Calculated properties

vdW-DF2 predicts that Pt<sub>4</sub>Pd<sub>4</sub>Zn [#139] has a calculated band gap of 0.0 eV.
r²SCAN+SOC gives Na<sub>2</sub>ThAs<sub>2</sub> [#164] a calculated band gap of 1.5 eV.
HSE gives the (100) surface of Pb3Sn2S3Se2 [I4mm] (8.4 Å film) a calculated band gap of 1.4 eV.
GGA-PBEsol predicts that the (001) face of Ta<sub>9</sub>Nb<sub>2</sub> [#12] (d<sub>slab</sub> = 10.9 Å) has a calculated band gap of 0.0 eV.
HISS gives the (110) surface of Ru3Ir2NiAl2 [P4/mmm] (9.6 Å film) a calculated band gap of 0.0 eV.
GGA-PBEsol predicts that the (100) face of MgMnCu<sub>2</sub>S<sub>4</sub> [#121] (d<sub>slab</sub> = 13.3 Å) has a calculated band gap of 0.0 eV.
r²SCAN gives TiWCoRu5Al4 [Pmm2] a calculated band gap of 0.0 eV.
HSE gives the (11-20) surface of CaNi2Ga [P63/mmc] (10.2 Å film) a calculated band gap of 0.0 eV.
vdW-DF-C09 gives the (001) face of Ti<sub>2</sub>Rh [#139] (d<sub>slab</sub> = 9.7 Å) a calculated band gap of 0.0 eV. Measurements on bulk Ti2Rh (phase not stated) find a band gap of 0 eV (a metal, no gap).
HSEsol gives Pb3SSe2 [P21/m] a calculated band gap of 0.7 eV.
GGA-PBEsol predicts that Au<sub>4</sub>InSb<sub>3</sub>O<sub>8</sub> [#166] has a calculated band gap of 0.4 eV.
HSE predicts that the (10-10) face of Nb<sub>2</sub>CuZn<sub>3</sub> [#194] (d<sub>slab</sub> = 8.7 Å) has a calculated band gap of 0.0 eV.
HSE12s predicts that the (110) face of ZB indium phosphide (d<sub>slab</sub> = 18.7 Å) has a calculated band gap of 1.7 eV. In the lab, bulk InP (zincblende, F-43m) shows a band gap of 1.34 eV (300 K).
HSE predicts that Cu2Mo2O7 [P-1] has a calculated band gap of 1.3 eV.
r²SCAN gives Cu<sub>2</sub>ZnSiS<sub>2</sub>Se<sub>2</sub> [#1] a calculated band gap of 1.3 eV.
r²SCAN+D3(BJ)-ATM predicts that the (010) surface of Ca2ScSbO6 [P21/c] (11.3 Å film) has a calculated band gap of 2.9 eV.